First-principles data

When the aqueous cleavage of the Zr-N bond of Zr(OH)3-NHZr(OH)3 (a cluster model of the oxidised surface of a nitride of Zr) by H3PO4 (3 further explicit waters, etchant at 1 mol/L, a path on which the metal first binds the new group) is calculated with LC-ωPBE-D3(BJ)/SMD//B3LYP-D4 (remark: this method missed its lab check; rough, as its top isn't a saddle; the metal has fewer neighbors than in many solids, so may react far more easily than its film; the metal may hold too few waters; ωB97M-V's barriers on metals are below measured ones; forms with a further bridge, which can be much lower, were left out), the effective activation Gibbs energy at 25 °C (maximum rise above the lowest preceding minimum, reactants included) is 64.4 kJ mol⁻¹ and the log10 of the Eyring rate constant per bond (s⁻¹) at 25 °C and 1 M etchant is 1.5.
We ran PBE0-D3(BJ)/SMD//B3LYP-D4 on the aqueous cleavage of the Si-N bond of Si(NH2)2F-NHSiH3 (a cluster model of silicon nitride) by HF (2 further explicit waters, etchant at 1 mol/L, an alternative to the lowest path found, associative path) (remark: this method missed its lab check; the vibrations don't confirm a saddle; ωB97M-V's Si-N barriers are far below those from measured etch rates) and found that its effective activation Gibbs energy at 25 °C (maximum rise above the lowest preceding minimum, reactants included) is 49.5 kJ mol⁻¹.
We ran ωB97M-V/C-PCM//B3LYP-D4 on the cleavage of the Si–Ge bond by HF in water for the Si(GeH3)F2-GeH3 cluster model of SiGe (with 3 extra explicit water molecules and 1 M etchant, via an associative route) (remark: this method missed its lab check; ωB97M-V's barriers for Ge and SiGe are far above those from measured etch rates) and found that its effective activation Gibbs energy at 25 °C (maximum rise above the lowest preceding minimum, reactants included) is 76.2 kJ mol⁻¹ and its log10 of the Eyring rate constant per bond (s⁻¹) at 25 °C and 1 M etchant is -0.6.
When the aqueous cleavage of the Si-N bond of Si(NH2)3-NHSiH3 (a cluster model of silicon nitride) by HCl (3 further explicit waters, etchant at 1 mol/L, its parts already together, an alternative to the lowest path found, direct path with no adduct) is calculated with LC-ωPBE-D3(BJ)/SMD//B3LYP-D4 (remark: this method missed its lab check; ωB97M-V's Si-N barriers are far below those from measured etch rates), the effective activation Gibbs energy at 25 °C (maximum rise above the lowest preceding minimum, reactants included) is 142.8 kJ mol⁻¹.
When H3PO4-assisted hydrolysis of the Ge–Ge bond in the germanium cluster model Ge(GeH3)(OH)2-GeH3 in aqueous solution (1 M etchant, 3 more waters treated explicitly, direct channel with no intermediate adduct, distinct from the lowest-lying path found) is calculated with ωB97M-V/SMD//B3LYP-D4 (remark: this method missed its lab check; ωB97M-V's barriers for Ge and SiGe are far above those from measured etch rates), the effective activation Gibbs energy at 25 °C (maximum rise above the lowest preceding minimum, reactants included) is 146.8 kJ mol⁻¹.
When the aqueous cleavage of the Si-O bond of Si(OH)3-OH by H2O2 (keeping its O-O bond) (with 3 extra explicit water molecules and 1 M etchant, via an associative route) is calculated with r²SCAN-D4/SMD//B3LYP-D4 (remark: this method missed its lab check), the effective activation Gibbs energy at 25 °C (maximum rise above the lowest preceding minimum, reactants included) is 61.3 kJ mol⁻¹ and the log10 of the Eyring rate constant per bond (s⁻¹) at 25 °C and 1 M etchant is 2.1.
When the aqueous cleavage of the Si-O bond of SiF2-O in the ring SiF2O(SiH2O) (a cluster model of strained SiO2) by HF (3 further explicit waters, etchant at 1 mol/L, an alternative to the lowest path found, associative path) is calculated with ωB97M-V/C-PCM//B3LYP-D4 (remark: this method missed its lab check; rough, as a constrained structure stands in for a saddle), the effective activation Gibbs energy at 25 °C (maximum rise above the lowest preceding minimum, reactants included) is 37.3 kJ mol⁻¹.
We ran r²SCAN-D4/SMD//B3LYP-D4 on the splitting of the silicon–hydrogen bond of Si(GeH3)2(SiH3)–H (a cluster mimicking SiGe) by solvent water (+3 explicit H2O, pure H2O, associative) (remark: this method missed its lab check) and found that its effective activation Gibbs energy at 25 °C (maximum rise above the lowest preceding minimum, reactants included) is 118.5 kJ mol⁻¹ and its log10 of the Eyring rate constant per bond (s⁻¹) in pure water at 25 °C is -8.0.
When the aqueous cleavage of the Ge-S bond of Ge(OH)3-SGeH3 (a cluster model of sulfur-passivated germanium) by F⁻ (with 3 extra explicit water molecules and 1 M etchant, via an associative route) is calculated with r²SCAN-D4/SMD//B3LYP-D4 (remark: this method missed its lab check), the effective activation Gibbs energy at 25 °C (maximum rise above the lowest preceding minimum, reactants included) is 37.7 kJ mol⁻¹ and the log10 of the Eyring rate constant per bond (s⁻¹) at 25 °C and 1 M etchant is 6.2.
When the aqueous cleavage of the Si-O bond of Si(CH3)3-OSiH3 (a cluster model of a low-k organosilicate) by H2O2 (keeping its O-O bond) (3 further explicit waters, etchant at 1 mol/L, associative path) is calculated with PBE0-D3(BJ)/SMD//B3LYP-D4 (remark: this method missed its lab check), the effective activation Gibbs energy at 25 °C (maximum rise above the lowest preceding minimum, reactants included) is 136.7 kJ mol⁻¹ and the log10 of the Eyring rate constant per bond (s⁻¹) at 25 °C and 1 M etchant is -11.2.
We ran ωB97M-V/SMD//B3LYP-D4 on the aqueous cleavage of the Si-Ge bond of SiHF2-GeH3 (a cluster model of SiGe) by OH⁻ (3 further explicit waters, etchant at 1 mol/L, associative path) (remark: this method missed its lab check; rough, as its top isn't a saddle; ωB97M-V's barriers for Ge and SiGe are far above those from measured etch rates) and found that its effective activation Gibbs energy at 25 °C (maximum rise above the lowest preceding minimum, reactants included) is 37.4 kJ mol⁻¹, its log10 of the Eyring rate constant per bond (s⁻¹) at 25 °C and 1 M etchant is 6.2 and its log10 k_Eyring (second order, per bond, k in L mol⁻¹ s⁻¹, dilute limit, 25 °C) is 6.2.
We ran r²SCAN-D4/SMD//B3LYP-D4 on Si–H bond cleavage in the silicon cluster model Si(SiH3)3-H by HF2⁻ in aqueous solution (with 3 extra explicit water molecules and 1 M etchant, via an associative route) (remark: this method missed its lab check) and found that its effective activation Gibbs energy at 25 °C (maximum rise above the lowest preceding minimum, reactants included) is 75.8 kJ mol⁻¹ and its log10 of the Eyring rate constant per bond (s⁻¹) at 25 °C and 1 M etchant is -0.5.
When the aqueous cleavage of the Si-N bond of Si(NH2)2F-NH2 (a cluster model of silicon nitride) by water (3 further explicit waters, in pure water, an alternative to the lowest path found, associative path) is calculated with LC-ωPBE-D3(BJ)/SMD//B3LYP-D4 (remark: this method missed its lab check; ωB97M-V's Si-N barriers are far below those from measured etch rates), the effective activation Gibbs energy at 25 °C (maximum rise above the lowest preceding minimum, reactants included) is 63.4 kJ mol⁻¹.
When the bond-breaking attack of HF with H3O⁺ on the Si–Si bond of the Si model cluster Si(SiH3)2(OH)-SiH3 in water (reactants plus 3 explicit H2O, preformed etchant complex conc. 1 M, associative mechanism) is calculated with ωB97M-V/SMD//B3LYP-D4 (remark: this method missed its lab check), the effective activation Gibbs energy at 25 °C (maximum rise above the lowest preceding minimum, reactants included) is 119.1 kJ mol⁻¹ and the log10(k_Eyring/s⁻¹) per bond at 25 °C with 1 mol/L pre-associated etchant is -8.1.
We ran ωB97M-V/SMD//B3LYP-D4 on the aqueous cleavage of the Hf-O bond of Hf(OH)3-OTi(OH)3 (a cluster model of doped or mixed HfO2) by HCl (with 3 extra waters treated explicitly, 1 mol L⁻¹ preassembled etchant, metal first coordinates the incoming group) (remark: this method missed its lab check; the metal has fewer neighbors than in many solids, so may react far more easily than its film; the metal may hold too few waters; ωB97M-V's barriers on metals are below measured ones; forms with a further bridge, which can be much lower, were left out) and found that its effective activation Gibbs energy at 25 °C (maximum rise above the lowest preceding minimum, reactants included) is 80.0 kJ mol⁻¹ and its log10(k_Eyring/s⁻¹) per bond at 25 °C with 1 mol/L pre-associated etchant is -1.2.
When the aqueous cleavage of the Si-N bond of SiF3-N(SiH3)2 (a cluster model of silicon nitride) by NH2O⁻ (3 further explicit waters, etchant at 1 mol/L, associative path) is calculated with r²SCAN-D4/SMD//B3LYP-D4 (remark: this method missed its lab check; rough, as its top isn't a saddle; ωB97M-V's Si-N barriers are far below those from measured etch rates), the effective activation Gibbs energy at 25 °C (maximum rise above the lowest preceding minimum, reactants included) is 283.9 kJ mol⁻¹ and the log10 of the Eyring rate constant per bond (s⁻¹) at 25 °C and 1 M etchant is -36.9.
We ran LC-ωPBE-D3(BJ)/SMD//B3LYP-D4 on the aqueous cleavage of the Ge-Ge bond of Ge(SiH3)2(OH)-GeH3 (a cluster model of SiGe) by HF2⁻ (3 further explicit waters, etchant at 1 mol/L, an alternative to the lowest path found, direct path with no adduct) (remark: this method missed its lab check; ωB97M-V's barriers for Ge and SiGe are far above those from measured etch rates) and found that its effective activation Gibbs energy at 25 °C (maximum rise above the lowest preceding minimum, reactants included) is 172.6 kJ mol⁻¹.
We ran LC-ωPBE-D3(BJ)/SMD//B3LYP-D4 on the cleavage of the Zr–O bond by H3PO4 in water for the Zr(OH)3-OZr(OH)3 cluster model of ZrO2 (3 additional explicit waters, etchant concentration 1 mol L⁻¹, via initial coordination of the entering ligand to the metal, not the lowest route located) (remark: this method missed its lab check; rough, as a constrained structure stands in for a saddle; the metal has fewer neighbors than in many solids, so may react far more easily than its film; the metal may hold too few waters; ωB97M-V's barriers on metals are below measured ones; forms with a further bridge, which can be much lower, were left out) and found that its effective activation Gibbs energy at 25 °C (maximum rise above the lowest preceding minimum, reactants included) is 68.6 kJ mol⁻¹.
We ran r²SCAN-D4/SMD//B3LYP-D4 on Si–N bond cleavage by aqueous OH⁻ in the silicon nitride cluster model Si(OH)3-NH2 (4 additional explicit waters, etchant concentration 1 mol/L, associative mechanism, alternative to the lowest-energy path located) (remark: this method missed its lab check; ωB97M-V's Si-N barriers are far below those from measured etch rates) and found that its effective activation Gibbs energy at 25 °C (maximum rise above the lowest preceding minimum, reactants included) is 52.1 kJ mol⁻¹.
When the cleavage of the Si–N bond by H3PO4 in water for the Si(OH)3-NHCH3 cluster model of SiCN (with 3 extra explicit water molecules and 1 M etchant, via an associative route) is calculated with r²SCAN-D4/SMD//B3LYP-D4 (remark: this method missed its lab check; ωB97M-V's Si-N barriers are far below those from measured etch rates), the effective activation Gibbs energy at 25 °C (maximum rise above the lowest preceding minimum, reactants included) is 28.0 kJ mol⁻¹ and the log10 of the Eyring rate constant per bond (s⁻¹) at 25 °C and 1 M etchant is 7.9.
We ran ωB97M-V/C-PCM//B3LYP-D4 on the Si-N bond-breaking reaction in wet etching of silicon nitride by aqueous H3PO4 plus H3O⁺ (cluster model Si(NH2)3-NH2) (reactants plus 3 explicit H2O, preformed etchant complex conc. 1 M, associative mechanism) (remark: this method missed its lab check; probably overstates the barrier, as another protonated group would leave first; ωB97M-V's Si-N barriers are far below those from measured etch rates) and found that its Gibbs free energy barrier at 25 °C (largest rise from the reactants or any preceding minimum, including off-path minima) is 89.0 kJ mol⁻¹ and its log10(k_Eyring/s⁻¹) per bond at 25 °C with 1 mol/L pre-associated etchant is -2.8.
We ran ωB97M-V/SMD//B3LYP-D4 on Ti-O bond scission in Ti(OH)3-OSi(OH)3 (Ti silicate cluster model) by H2O2 in water without O-O bond cleavage (3 additional explicit waters, etchant concentration 1 mol L⁻¹, via initial coordination of the entering ligand to the metal, not the lowest route located) (remark: this method missed its lab check; the metal has fewer neighbors than in many solids, so may react far more easily than its film; the metal may hold too few waters; ωB97M-V's barriers on metals are below measured ones; forms with a further bridge, which can be much lower, were left out) and found that its effective activation Gibbs energy at 25 °C (maximum rise above the lowest preceding minimum, reactants included) is 60.3 kJ mol⁻¹.
When the aqueous oxidation of the Si-H bond of Si(SiH3)(CH3)(OH)-H (a cluster model of silicon with carbon) by H2O2 (etchant conc. 1 M, 3 added explicit waters, alternate to the lowest path located, single-step oxidation mechanism) is calculated with DLPNO-CCSD(T)/CBS//B3LYP-D4 plus ωB97M-V/SMD solvation (remark: this method missed its lab check), the effective activation Gibbs energy at 25 °C (maximum rise above the lowest preceding minimum, reactants included) is 138.2 kJ mol⁻¹.
When the aqueous oxidation of the Ge-Ge bond of Ge(GeH3)(SiH3)(OH)-GeH3 (a cluster model of SiGe) by HO2⁻ (3 additional explicit water molecules, 1 M etchant, stepwise oxidation, alternative to the lowest pathway found) is calculated with ωB97M-V/C-PCM//B3LYP-D4 (remark: this method missed its lab check; rough, as a constrained structure stands in for a saddle; ωB97M-V's barriers for Ge and SiGe are far above those from measured etch rates), the effective activation Gibbs energy at 25 °C (maximum rise above the lowest preceding minimum, reactants included) is 73.2 kJ mol⁻¹.
When aqueous-phase rupture of the Si–O linkage by the HF/H3O⁺ pair in gallium silicate modeled as the cluster Si(OH)3-OGa(OH)2(H2O) (reactants plus 3 explicit H2O, preformed etchant complex conc. 1 M, associative mechanism) is calculated with ωB97M-V/SMD//B3LYP-D4 (remark: this method missed its lab check; the metal has fewer neighbors than in many solids, so may react far more easily than its film; the metal may hold too few waters; forms with a further bridge, which can be much lower, were left out), the effective activation Gibbs energy at 25 °C (maximum rise above the lowest preceding minimum, reactants included) is 52.0 kJ mol⁻¹ and the log10(k_Eyring/s⁻¹) per bond at 25 °C with 1 mol/L pre-associated etchant is 3.7.
We ran ωB97M-V/C-PCM//B3LYP-D4 on the aqueous oxidation of the Si-Si bond of SiH3-SiH3 (a cluster model of silicon) by H2O2 with HCl (1 mol dm⁻³ preassociated etchant, 3 further water molecules treated explicitly, oxidation in one elementary step) (remark: this method missed its lab check) and found that its effective activation Gibbs energy at 25 °C (maximum rise above the lowest preceding minimum, reactants included) is 140.9 kJ mol⁻¹ and its log10(k_Eyring/s⁻¹) per bond at 25 °C with 1 mol/L pre-associated etchant is -11.9.
When the aqueous-phase reaction of HF2⁻ with the hydrogen-terminated Si10 cage that cleaves the Si(OH)2-Si bond at an edge site representing the (100) surface (with 3 extra explicit water molecules and 1 M etchant, via an associative route) is calculated with ωB97M-V/C-PCM//B3LYP-D4 (remark: this method missed its lab check), the effective activation Gibbs energy at 25 °C (maximum rise above the lowest preceding minimum, reactants included) is 51.2 kJ mol⁻¹ and the log10 of the Eyring rate constant per bond (s⁻¹) at 25 °C and 1 M etchant is 3.8.
We ran r²SCAN-D4/SMD//B3LYP-D4 on the cleavage of the Ga–N bond by NH3 in water for the Ga(OH)2(H2O)-NHGa(OH)2(H2O) cluster model of GaN (1 M etchant, 3 more waters treated explicitly, bond from the metal to the incoming group forms first) (remark: this method missed its lab check; the metal has fewer neighbors than in many solids, so may react far more easily than its film; the metal may hold too few waters; ωB97M-V's barriers on metals are below measured ones; forms with a further bridge, which can be much lower, were left out) and found that its effective activation Gibbs energy at 25 °C (maximum rise above the lowest preceding minimum, reactants included) is 56.2 kJ mol⁻¹ and its log10 of the Eyring rate constant per bond (s⁻¹) at 25 °C and 1 M etchant is 2.9.
When aqueous-phase H3PO4 attack cleaving the B–O linkage of a B(OH)F-OSi(OH)3 cluster representing borosilicate glass (with 3 extra explicit water molecules and 1 M etchant, via an associative route) is calculated with PBE0-D3(BJ)/SMD//B3LYP-D4 (remark: this method missed its lab check), the effective activation Gibbs energy at 25 °C (maximum rise above the lowest preceding minimum, reactants included) is 47.7 kJ mol⁻¹ and the log10 of the Eyring rate constant per bond (s⁻¹) at 25 °C and 1 M etchant is 4.4.
When Si–N bond cleavage by aqueous HF2⁻ in the silicon nitride cluster model Si(NH2)2F-NH2 (3 additional explicit waters, etchant concentration 1 mol/L, associative mechanism, alternative to the lowest-energy path located) is calculated with ωB97M-V/C-PCM//B3LYP-D4 (remark: this method missed its lab check; ωB97M-V's Si-N barriers are far below those from measured etch rates), the effective activation Gibbs energy at 25 °C (maximum rise above the lowest preceding minimum, reactants included) is 62.1 kJ mol⁻¹.
We ran r²SCAN-D4/SMD//B3LYP-D4 on the aqueous-phase reaction in which the HO2⁻ anion oxidizes the Si-H bond of a Si(SiH3)2(OH)-H cluster used to model silicon (stepwise oxidation mechanism, 3 additional explicit waters, etchant concentration 1 mol/L) (remark: this method missed its lab check) and found that its effective activation Gibbs energy at 25 °C (maximum rise above the lowest preceding minimum, reactants included) is 31.7 kJ mol⁻¹ and its log10 of the Eyring rate constant per bond (s⁻¹) at 25 °C and 1 M etchant is 7.2.
When the aqueous cleavage of the Si-Ge bond of Si(OSiH3)(GeH3)2-GeH3 (a cluster model of SiGe under its native oxide) by F⁻ (3 further explicit waters, etchant at 1 mol/L, associative path) is calculated with ωB97M-V/C-PCM//B3LYP-D4 (remark: this method missed its lab check; ωB97M-V's barriers for Ge and SiGe are far above those from measured etch rates), the effective activation Gibbs energy at 25 °C (maximum rise above the lowest preceding minimum, reactants included) is 59.0 kJ mol⁻¹ and the log10 of the Eyring rate constant per bond (s⁻¹) at 25 °C and 1 M etchant is 2.5.